First-principles data

Compound, Symmetry, System, Functional, Remark, Result
lead iron tantalate, No. 25, -, hybrid DFT (HSE06), not the ground state; doubtful: it includes the strain energy of another functional's geometry, ΔH_f -1.93 eV/atom
ordered IrGa₀.₂Al₀.₈, No. 123, in the Co₅GaAl₄ lattice, PET-OMat-S (machine-learned potential), -, second-order elastic constant C44 233.6 GPa; Poisson's ratio ν_H in the Hill approximation 0.322; longitudinal acoustic velocity (polycrystalline average) 6.744 km/s; v_t (polycrystal) 3.453 km/s; Θ_D (elastic) 507.8 K
Ca₃HfCrO₇, No. 107, -, MACE-MPA-0 (machine-learned potential), -, lowest zone-center optical phonon frequency (negative if imaginary) -92.56 cm-1
In2Ga5P7, R3m, +1.5% uniaxial strain along [0001], hybrid DFT (HSE06), -, calculated VBM–CBM gap 1.72 eV